{"formula": "reaction Ti(cyclo[CCHCHCHCH])(CH3)2(Cp)* → Ti(CH3)2(Cp)* + cyclo[CCHCHCHCH]* on Si-terminated TiSi(210) (axes b < c < a)", "xc": "rev-vdW-DF2", "remark": "this method missed its lab check; an adsorbate's ring lies on the surface, and has nearly left its metal", "reaction barrier measured from the adsorbed reactant [eV]": 0.90}
{"formula": "H abstraction from NH3* to give NH2* and H* on Ru(10-15) bearing 1.8 PhEt per nm²", "case": "1.69 nm² cell, PhEt: ethylbenzene", "xc": "r2SCAN+rVV10//rev-vdW-DF2", "remark": "the same calculation in rev-vdW-DF2 missed its lab check on clean surfaces' barriers", "reaction barrier measured from the adsorbed reactant [eV]": 1.08, "E_TS − E(separately adsorbed products) [eV]": 1.94}
{"formula": "fragmentation of adsorbed TiF4 into adsorbed TiF3 and one fluorine adatom on the Si-terminated (111) face of C54 TiSi2 precovered with chlorine at an areal density of 10.3 atoms/nm²", "case": "1.36 nm² cell", "xc": "RPBE//rev-vdW-DF2", "remark": "the surface itself rearranges; the layer rearranges into a lower form than its reference; counts from the reactant's rearranged layer; the top may be too high, as its layer is in a higher form than the reactant's; may include a further rebuilding of the surface; a lower path, on which other bonds change too, may exist; only an estimate, as no saddle converged; the reactant is unbound in this method, so this means little", "reaction barrier measured from the adsorbed reactant [eV]": 3.61}
{"formula": "the reaction ZnI2* → ZnI* + I* on Mo(110)", "xc": "optB88-vdW//rev-vdW-DF2", "remark": "the same calculation in rev-vdW-DF2 missed its lab check; a bond is so stretched that an adsorbate may be little more than its pieces", "reaction barrier measured from the adsorbed reactant [eV]": 0.02}
{"formula": "the reaction HfH(NH)Cl* → Hf(NH)Cl* + H* on Hf/N-terminated HfN(100)", "xc": "r2SCAN+rVV10//rev-vdW-DF2", "remark": "the same calculation in rev-vdW-DF2 missed its lab check", "reaction barrier measured from the adsorbed reactant [eV]": 0.91}
{"formula": "the reaction Si2Cl6* → SiCl2SiCl3* + Cl* on Si-terminated CoSi2(111) precovered with 3.4 (Cp) per nm²", "case": "1.49 nm² cell", "xc": "RPBE//rev-vdW-DF2", "remark": "the surface itself rearranges; the search may have missed a lower arrangement of the layer; the barrier may be too low, as DFT didn't follow the whole path; the reactant is unbound in this method, so this means little", "reaction barrier measured from the adsorbed reactant [eV]": 1.56}
{"formula": "surface reaction cyclo[CH2CH2CH2CH2CH](ads) → cyclo[CH2CH2CH2CHCH](ads) + H(ads) on RuAl(110) with mixed Al/Ru termination", "xc": "rev-vdW-DF2", "remark": "this method missed its lab check", "reaction barrier measured from the adsorbed reactant [eV]": 0.07}
{"formula": "reaction PtO(MeCp)* → Pt(MeCp)* + O* on Pt(111)", "xc": "RPBE//rev-vdW-DF2", "remark": "an adsorbate's ring lies on the surface, and has nearly left its metal", "reaction barrier measured from the adsorbed reactant [eV]": 0.12}